First-principles data

amorphous oxide of Ga and Zn in the atomic ratio 5:1, O atom (bonded to 3 Ga at 1.82 to 1.97 Å) (the lower in coupling of 2 such), defect-free, quenched sample 1 by HSE06 on r2SCAN geometries (remark: such values missed their lab check; a learned potential made the glass) => ¹⁷O quadrupolar coupling constant C_Q 6.33 MHz
iridium (111) surface with adsorbed Al(CH3), 1.03 nm² cell by rev-vdW-DF2 (remark: a forced packing, past saturation) => work function at a coverage of 11.6 per nm² 3.58 eV, average QTAIM (Bader) charge per adsorbate at 11.6 nm⁻² 1.31 e
InGaZnO4 (P2/m), Ga on In's site, with its cations ordered, in its lowest form at each charge by DFT (r2SCAN) (remark: not checked against measurements) => relaxation volume in charge state 0 -7.2 Å³, formation energy sensitivity to equibiaxial tensile strain in the (001) plane for the defect with charge 0, ∂E_form/∂ε 163 meV/%, dE_f/dε (uniaxial stress ∥ [100], tensile ε > 0, q = 0) 49 meV/%
heavily antimony-doped β-Ga2O3 (C2/m) with dopants occupying 8.33% of the gallium sites (3.2×10²¹ atoms/cm³), periodic array of neutral dopants, site beside 6 O, at the undoped r2SCAN lattice, site symmetry m, no spin-orbit coupling by TASK on r2SCAN geometries (remark: not checked against measurements; the conduction band edge is ill-defined) => shift of the lowest split CBM level upon doping -2.042 eV, fraction of conduction-band-edge spectral weight in the lowest of the split levels 43 %, energy of the second-lowest split conduction-band-edge level in the doped crystal relative to the undoped edge 0.826 eV, spectral weight of the second-lowest CBM-derived level 54 %
gaseous GaFI⁺, singlet, cation of: fluoroiodogallium by ωB97X-D3(BJ) => harmonic wavenumber of normal mode 1 of 4 in order of increasing frequency 124 1/cm, harmonic wavenumber of normal mode 2 of 4 in order of increasing frequency 125 1/cm, harmonic wavenumber of normal mode 3 of 4 in order of increasing frequency 296 1/cm, harmonic wavenumber of normal mode 4 of 4 in order of increasing frequency 822 1/cm
F-terminated monoclinic HfO2(001) (7.6 bridging F/nm²) by r2SCAN ΔSCF on r2SCAN+rVV10 geometries (remark: its lab check passed, but had no case like this; one of several forms of this termination; the surface is metastable, as it has a lower form; its calibration, in a metal, may not carry over) => vacuum-referenced Hf 4f7/2 XPS binding energy of the interior component at a depth of roughly 5 Å (calibrated to a single measured peak) 22.56 eV
excess oxygen atom in a-TiN, mean over cells by r2SCAN on a learned potential's geometries (remark: a learned potential made the glass; too high, as those sites weren't relaxed in DFT) => median energy of its other sites above the most stable 3.23 eV
LiTaO3 (R3c), LiNbO3-type structure, in shear on (0001) along [2-1-10], other stresses relaxed by RPBE => τ_true at shear strain γ = 12.2% 4.54 GPa, τ_true at shear strain γ = 14% 4.09 GPa
pseudomorphic Si0.75Ge0.25(001)-2×1 on the Si lattice (−1.0% strain), with co-adsorbed H on sites surrounding the reaction site, reaction Si2H6(g) → SiH3* + SiH3* (dissociative adsorption; SiH3 goes to the Si atom and SiH3 to the Ge atom) at the two atoms of one dimer (bare Si and bare Ge), 2.36 nm² cell by transition-state theory on rev-vdW-DF2//r2SCAN+rVV10 (remark: r2SCAN+rVV10 missed its lab check on barriers; one random arrangement of the alloy) => log k (base 10, s⁻¹) referenced to the adsorbed state, T = 800 °C 9.4, log k (base 10, s⁻¹) referenced to the adsorbed state, T = 1000 °C 9.9
B and La co-doped wurtzite AlN (8.33% and 8.33% of cation sites, respectively), stress-free, one quasi-random Al40B4La4N48 cell, single domain by r2SCAN+rVV10 (remark: not checked against measurements) => elastic constant C11 308 GPa, elastic constant C12 121 GPa, elastic constant C13 117 GPa, elastic constant C33 325 GPa, elastic constant C44 94 GPa
AlCl on Al/Ni-terminated NiAl(110) with 10.7 preadsorbed O atoms/nm², 0.94 nm² cell by RPBE//rev-vdW-DF2 (remark: the same calculation in rev-vdW-DF2 missed its lab check on clean surfaces) => ΔE_ads (negative for stable adsorption) -3.36 eV, adsorption energy difference from the bare surface (positive if weaker) -1.35 eV
TS3 for Si–N cleavage in Si(NH2)(OH)2-NHSiH3 (Si3N4 cluster model) by HF2⁻ in water, 3 further explicit waters, etchant at 1 mol/L, associative path; at this point: H transfer by ωB97M-V/SMD//B3LYP-D4 => Si(central)–N(leaving) Wiberg index 0.44, net atomic charge of the silicon centre from intrinsic atomic orbitals 1.86 e, q_IAO(leaving N) -0.96 e
amorphous Al2O3 with 7.2 F per nm², surface F atom (bonded to 2 Al; 0.1 Å above the adsorbate-free surface's top heavy atom) beside reacted MoF6 (turned into F6MoO (with O from the slab, on Al)), coverage 0.90 per nm² by r2SCAN+rVV10 (remark: one small patch, and a learned potential made the glass; the surface is metastable, as it has a lower form; other products may be lower) => distance from F to its nearest bonded Al neighbour 1.84 Å, longest F–Al bond 1.87 Å
gaseous SbH(NHMe)2, name: hydridobis(methylamido)antimony by B2GP-PLYP-D3(BJ)//ωB97X-D3(BJ) (remark: not checked against measurements) => IP_vert 8.16 eV, adiabatic ionisation potential (AIP) 7.70 eV
unsupported 6-cation-layer ZrO2 (010) slab cleaved from the monoclinic P21/c phase, with 1 NH3 taken up on each face per 27 Å² cell by r2SCAN+rVV10 (remark: not checked against measurements) => effective coordination number in cation layer 1 from the surface, averaged over both faces 6.2, effective coordination number in cation layer 2 from the surface, averaged over both faces 6.7, effective coordination number in cation layer 3 from the surface, averaged over both faces 6.8
(2×1)-reconstructed Ge(100) surface with each dimer atom capped by a single Cl, etch step (*Ge)2(*GeCl)GeCl + HF(g) → (*Ge)2(*GeCl)GeF + HCl(g) (HF replacing Cl), 1.28 nm² cell by r2SCAN+rVV10 => Ge-F distance at the transition state (a bond that the reaction forms) 2.05 Å, Cl-H distance at the transition state (a bond that the reaction forms) 1.68 Å, scissile F–H bond length in the transition structure 1.05 Å, scissile Ge–Cl bond length in the transition structure 2.71 Å
H atom transfer from adsorbed SiH2 to the Si-terminated NbSi2(10-12) surface, leaving SiH* by rev-vdW-DF2 (remark: this method missed its lab check) => reaction barrier measured from the adsorbed reactant 0.03 eV
(111)-oriented bixbyite-phase Y2O3 with HF adsorbed on its previously bare surface at an areal density of 0.5 nm⁻², 1.94 nm² cell by r2SCAN+rVV10 => broken back-bond count per simulation cell 0.0
otherwise bare GaN(10-10), reaction H* + H* → H2(g) (recombinative desorption) at two bonded surface atoms (Al-H and N-H), 1.32 nm² cell by transition-state theory on r2SCAN+rVV10 (remark: this method missed its lab check on barriers) => log k (base 10, s⁻¹), 700 °C 3.9, log k (base 10, s⁻¹), 900 °C 5.5, log k (base 10, s⁻¹), 1100 °C 6.7
bond scission in adsorbed C2H2 to give 2 CH* on Ru(10-15) by rev-vdW-DF2 (remark: not checked against measurements) => surface reaction energy ΔE, each adsorbate in its own cell -0.38 eV
Al(CH3)2Cl adsorbed on Al/Co-terminated CoAl(110) precovered with 1.9 (EtCp) per nm², 1.6 nm² cell by rev-vdW-DF2 (remark: the program warned about an electronic state; it may split as it lands) => shortest adsorbate-to-substrate Al–Co bond distance 2.45 Å, minimum Al(ads)-Al(surf) bond distance 3.04 Å, shortest adsorbate-to-substrate Cl–Co bond distance 2.33 Å, maximum Al–C bond distance in the adsorbate 2.01 Å, d(Al–Cl) in the adsorbate 2.43 Å
ordered In0.75Al0.25As (P-43m), interstitial P, an ordered alloy by r2SCAN+rVV10 => Q_Bader(P), q = +1 -0.46 e, Q_Bader(P), q = 0 -0.98 e
wurtzite AlN, Cl dopant on a N site, charge 0, atom: N with 5 Al at 1.96 to 2.06 Å, 4.2 Å from the defect by HSE06 ΔSCF on r2SCAN geometries (remark: such values missed their lab check) => N 1s core-level shift relative to the perfect crystal 0.85 eV
Pt (Fm-3m), Zn substituting for Pt at the unstable stacking fault for 1/6[11-2] slip on (111) by PBEsol on r2SCAN geometries (remark: not checked against measurements) => E_seg at the site nearest the fault plane, negative for binding 0.009 eV, ΔE_seg (most favorable site near the fault, negative = segregation favored) -0.040 eV